First-principles data

Task: estimate the r²SCAN+U result for triclinic Ca1 Cr1 O7 P2 in P-1.
Answer: pressure coefficient dω/dp of the highest optical phonon 5.8 cm-1/GPa, Grüneisen constant of the highest-frequency vibration 0.29 and bulk modulus of elasticity 60 GPa

Q: What does r²SCAN + spin-orbit coupling give for electrons in Na2PtH4 in I4/mmm?
A: The maximum power factor per unit relaxation time (PF/τ) for Seebeck magnitudes ≥ 100 μV/K at 900 K is 17 ×10¹⁰ W/(m K² s).

Task: estimate the r²SCAN+U result for hexagonal Mo3 Ni2 O8 in P63mc.
Answer: axial thermal expansivity (1/a)(da/dT) at 300 K 5.6 ×10⁻⁶ K⁻¹, axial thermal expansivity (1/b)(db/dT) at 300 K 5.6 ×10⁻⁶ K⁻¹ and c-axis CTE at 300 K 3.9 ×10⁻⁶ K⁻¹

Q: What does r²SCAN give for AuAlS2 in R-3m (at 300 K)?
A: The κL,a is 14 W m-1 K-1, the κph ∥ b is 14 W m-1 K-1 and the LTC along the c-axis is 22 W m-1 K-1.